Calculated properties

Compound	Space group	Method	E_hull [meV per atom]	ρ [g/cm^3]	experiment
CuGeO3	C2/m	r²SCAN+U+rVV10	77	5.47	CuGeO3 (Pmma): density = 5.1 g/cm³ (300 K)